DFT results

With r2SCAN+rVV10, we obtain for TaMoS3Se [P3m1] an average DOS within approximately ±0.2 eV of the Fermi level of 0.390 states/eV per atom.
Calculations on PtPdNi₂Ge₄ [No. 6] with DFT (LDA) yield an average DOS within approximately ±0.2 eV of the Fermi level of 0.277 states/eV per atom.
With DFT (LDA), we obtain for IrPtNi₂Si₄ [No. 6] an average DOS within approximately ±0.2 eV of the Fermi level of 0.280 states/eV per atom.
With DFT-r2SCAN, we obtain for TiMoGe2 [P-6m2] (+0.8% biaxial strain in the (0001) plane) an average DOS within approximately ±0.2 eV of the Fermi level of 0.593 states/eV per atom, an average electron speed at the Fermi level of 3.794 10⁵ m/s, an E(ε) − E(0) of 0.666 meV atom⁻¹ and a direction-averaged in-plane stress σip (positive for tension) of 0.830 GPa.
With LAK, we obtain for Ba₂RuNbO₆ [No. 123] (+1% uniaxial strain along [110]) an average DOS within approximately ±0.2 eV of the Fermi level of 0.199 states/eV per atom, a spin polarization near the Fermi level of -82.42 % and a largest atomic spin magnetic moment of 0.836 μB.
Calculations on Y₂Cr₂O₃S₃ [No. 115] (on the lattice of Y2Ti2O3S3) with DFT (LDA) yield an average DOS within approximately ±0.2 eV of the Fermi level of 0.349 states/eV per atom, a spin polarization near the Fermi level of 92.01 % and a largest atomic spin magnetic moment of 2.893 μB.
Calculations on Ag₃Au₃Sb₂ [No. 160] (at 16 GPa) with r2SCAN+D4 yield an average DOS within approximately ±0.2 eV of the Fermi level of 0.341 states/eV per atom.
Calculations on TiW2Al [Fm-3m] with DFT-PBEsol yield an average DOS within approximately ±0.2 eV of the Fermi level of 1.490 states/eV per atom and an average electron speed at the Fermi level of 2.821 10⁵ m/s.